Simulation summary

* CrH2 (I4/mmm): r2SCAN field gradient Vzz (Cr) 3.69 ×10²¹ V/m², field gradient's asymmetry (Cr) 0.00, quadrupole coupling size (Cr) 13.4 MHz, highest NQR line (Cr) 6.69 MHz, field gradient Vzz (H) -0.04 ×10²¹ V/m²
* MnRbICl2 (P2_1/m): r2SCAN+U+rVV10 field gradient Vzz (Rb) 2.17 ×10²¹ V/m², field gradient's asymmetry (Rb) 0.56, quadrupole coupling size (Rb) 7.00 MHz, highest NQR line (Rb) 3.68 MHz, field gradient Vzz (Mn) -5.33 ×10²¹ V/m², field gradient's asymmetry (Mn) 0.76
* GdOCl (P4/nmm): r2SCAN field gradient Vzz (Gd) 11.1 ×10²¹ V/m², field gradient's asymmetry (Gd) 0.00, quadrupole coupling size (Gd) 340 MHz, highest NQR line (Gd) 170 MHz, field gradient Vzz (O) 0.23 ×10²¹ V/m², field gradient's asymmetry (O) 0.00
* CuRhBa3 (P2_1/m): r2SCAN field gradient Vzz (Rh) -4.50 ×10²¹ V/m², field gradient's asymmetry (Rh) 0.49, field gradient Vzz (Cu) -4.67 ×10²¹ V/m², field gradient's asymmetry (Cu) 0.21, quadrupole coupling size (Cu) 24.8 MHz, highest NQR line (Cu) 12.5 MHz
* Bi3Sb2Te2 (C2/m): r2SCAN+rVV10 field gradient Vzz (Sb) 12.7 ×10²¹ V/m², field gradient's asymmetry (Sb) 0.38, quadrupole coupling size (Sb) 167 MHz, highest NQR line (Sb) 48.8 MHz, field gradient Vzz (Te) 18.8 ×10²¹ V/m², field gradient's asymmetry (Te) 0.26
* Ge4As2Te7 (R-3m): r2SCAN+rVV10 field gradient Vzz (As) -1.24 ×10²¹ V/m², field gradient's asymmetry (As) 0.00, quadrupole coupling size (As) 9.34 MHz, highest NQR line (As) 4.67 MHz
* TlMgSm (P-62m): r2SCAN field gradient Vzz (Mg) -0.35 ×10²¹ V/m², field gradient's asymmetry (Mg) 0.50, quadrupole coupling size (Mg) 1.70 MHz, highest NQR line (Mg) 0.489 MHz
* Sn2Al3FeZr3 (P-62m): r2SCAN field gradient Vzz (Zr) -3.43 ×10²¹ V/m², field gradient's asymmetry (Zr) 0.12, quadrupole coupling size (Zr) 14.6 MHz, highest NQR line (Zr) 4.36 MHz, field gradient Vzz (Fe) 2.22 ×10²¹ V/m², field gradient's asymmetry (Fe) 0.00
* GaIn4Au3Sr2 (P-4m2): r2SCAN field gradient Vzz (Sr) 2.38 ×10²¹ V/m², field gradient's asymmetry (Sr) 0.41, quadrupole coupling size (Sr) 17.6 MHz, highest NQR line (Sr) 2.89 MHz, field gradient Vzz (Ga) -5.56 ×10²¹ V/m², field gradient's asymmetry (Ga) 0.00
* SbTe2Se6 (C2/m): r2SCAN+rVV10 field gradient Vzz (Sb) 2.10 ×10²¹ V/m², field gradient's asymmetry (Sb) 0.72, quadrupole coupling size (Sb) 27.5 MHz, highest NQR line (Sb) 7.63 MHz, field gradient Vzz (Te) 3.33 ×10²¹ V/m², field gradient's asymmetry (Te) 0.20
* SnRaK2Te4 (I-42m): r2SCAN+rVV10 field gradient Vzz (Sn) 0.60 ×10²¹ V/m², field gradient's asymmetry (Sn) 0.00, field gradient Vzz (Te) 54.9 ×10²¹ V/m², field gradient's asymmetry (Te) 0.15
* Mn2Ti6Hf (C2/m): r2SCAN field gradient Vzz (Hf) -13.6 ×10²¹ V/m², field gradient's asymmetry (Hf) 0.32, quadrupole coupling size (Hf) 1110 MHz, highest NQR line (Hf) 235 MHz, field gradient Vzz (Mn) 2.13 ×10²¹ V/m², field gradient's asymmetry (Mn) 0.28
* SnPd4Mn3 (I4/mmm): r2SCAN field gradient Vzz (Pd) -3.62 ×10²¹ V/m², field gradient's asymmetry (Pd) 0.85, quadrupole coupling size (Pd) 57.8 MHz, highest NQR line (Pd) 15.7 MHz, field gradient Vzz (Sn) 0.39 ×10²¹ V/m², field gradient's asymmetry (Sn) 0.00
* FrCl3 (Pnma): r2SCAN+rVV10 field gradient Vzz (Fr) 7.94 ×10²¹ V/m², field gradient's asymmetry (Fr) 0.41
* ReKRbBr6 (P-31c): r2SCAN+rVV10 field gradient Vzz (Rb) 2.67 ×10²¹ V/m², field gradient's asymmetry (Rb) 0.00, quadrupole coupling size (Rb) 8.63 MHz, highest NQR line (Rb) 4.32 MHz, field gradient Vzz (K) 0.84 ×10²¹ V/m², field gradient's asymmetry (K) 0.00
* LuRbO2 (R-3m): r2SCAN field gradient Vzz (Rb) -14.2 ×10²¹ V/m², field gradient's asymmetry (Rb) 0.00, quadrupole coupling size (Rb) 45.8 MHz, highest NQR line (Rb) 22.9 MHz, field gradient Vzz (Lu) 19.1 ×10²¹ V/m², field gradient's asymmetry (Lu) 0.00
* Rh2LaB2C (I4/mmm): r2SCAN field gradient Vzz (B) -1.52 ×10²¹ V/m², field gradient's asymmetry (B) 0.00, quadrupole coupling size (B) 1.49 MHz, highest NQR line (B) 0.746 MHz, field gradient Vzz (C) -2.40 ×10²¹ V/m², field gradient's asymmetry (C) 0.00
* Mn3Ge (Pm-3n): r2SCAN field gradient Vzz (Mn) -3.48 ×10²¹ V/m², field gradient's asymmetry (Mn) 0.37, quadrupole coupling size (Mn) 27.8 MHz, highest NQR line (Mn) 8.12 MHz, field gradient Vzz (Ge) -1.70 ×10²¹ V/m², field gradient's asymmetry (Ge) 0.00
* MnCO3 (P2/c): r2SCAN+U field gradient Vzz (Mn) 2.38 ×10²¹ V/m², field gradient's asymmetry (Mn) 0.86, quadrupole coupling size (Mn) 19.0 MHz, highest NQR line (Mn) 5.15 MHz, field gradient Vzz (C) 2.93 ×10²¹ V/m², field gradient's asymmetry (C) 0.03
* Al2Ni9Mn (P4/mmm): r2SCAN field gradient Vzz (Mn) 0.10 ×10²¹ V/m², field gradient's asymmetry (Mn) 0.00, quadrupole coupling size (Mn) 0.766 MHz, highest NQR line (Mn) 0.230 MHz, field gradient Vzz (Al) -0.05 ×10²¹ V/m², field gradient's asymmetry (Al) 0.00
* CrZr2B6 (P6/mmm): r2SCAN field gradient Vzz (Zr) 3.89 ×10²¹ V/m², field gradient's asymmetry (Zr) 0.00, quadrupole coupling size (Zr) 16.5 MHz, highest NQR line (Zr) 4.96 MHz, field gradient Vzz (Cr) 2.76 ×10²¹ V/m², field gradient's asymmetry (Cr) 0.00
* K2Ag (P6/mmm): r2SCAN field gradient Vzz (K) -0.58 ×10²¹ V/m², field gradient's asymmetry (K) 0.00, quadrupole coupling size (K) 0.839 MHz, highest NQR line (K) 0.419 MHz, field gradient Vzz (Ag) 0.30 ×10²¹ V/m², field gradient's asymmetry (Ag) 0.00
* IrCeNaH6 (F-43m): r2SCAN field gradient Vzz (Na) -0.03 ×10²¹ V/m², field gradient Vzz (H) 0.86 ×10²¹ V/m², field gradient's asymmetry (H) 0.32, quadrupole coupling size (H) 0.059 MHz, highest NQR line (H) 0.049 MHz
* Cs2SrAs2O7 (C2/c): r2SCAN field gradient Vzz (Cs) -5.93 ×10²¹ V/m², field gradient's asymmetry (Cs) 0.46, quadrupole coupling size (Cs) 0.492 MHz, highest NQR line (Cs) 0.103 MHz, field gradient Vzz (Sr) 3.62 ×10²¹ V/m², field gradient's asymmetry (Sr) 0.34
* VHfSi (I4/mmm): r2SCAN field gradient Vzz (Hf) -10.3 ×10²¹ V/m², field gradient's asymmetry (Hf) 0.00, quadrupole coupling size (Hf) 840 MHz, highest NQR line (Hf) 180 MHz, field gradient Vzz (V) -1.14 ×10²¹ V/m², field gradient's asymmetry (V) 0.55
* CrInNa2O4 (P2/m): r2SCAN+U field gradient Vzz (In) 6.27 ×10²¹ V/m², field gradient's asymmetry (In) 0.40, quadrupole coupling size (In) 117 MHz, highest NQR line (In) 19.2 MHz, field gradient Vzz (Cr) 1.38 ×10²¹ V/m², field gradient's asymmetry (Cr) 0.36
* InTe (P6_3/mmc): r2SCAN+rVV10 field gradient Vzz (In) -0.51 ×10²¹ V/m², field gradient's asymmetry (In) 0.00, quadrupole coupling size (In) 9.60 MHz, highest NQR line (In) 1.60 MHz, field gradient Vzz (Te) 5.23 ×10²¹ V/m², field gradient's asymmetry (Te) 0.00
* ZnCuCsS2 (Cmme): r2SCAN+rVV10 field gradient Vzz (S) 2.01 ×10²¹ V/m², field gradient's asymmetry (S) 0.61, quadrupole coupling size (S) 3.37 MHz, highest NQR line (S) 1.79 MHz
* GaPd6Mo (P4/mmm): r2SCAN field gradient Vzz (Ga) 0.30 ×10²¹ V/m², field gradient's asymmetry (Ga) 0.00, quadrupole coupling size (Ga) 1.24 MHz, highest NQR line (Ga) 0.618 MHz
* Ga3CuCa2 (Pmm2): r2SCAN field gradient Vzz (Cu) 6.70 ×10²¹ V/m², field gradient's asymmetry (Cu) 0.42, quadrupole coupling size (Cu) 35.6 MHz, highest NQR line (Cu) 18.3 MHz
* In6Pt4Ca (I-42m): r2SCAN field gradient Vzz (Ca) 2.98 ×10²¹ V/m², field gradient's asymmetry (Ca) 0.00, quadrupole coupling size (Ca) 2.94 MHz, highest NQR line (Ca) 0.629 MHz
* NpCdLi2F8 (I-4): r2SCAN+U field gradient Vzz (Cd) -2.23 ×10²¹ V/m², field gradient's asymmetry (Cd) 0.00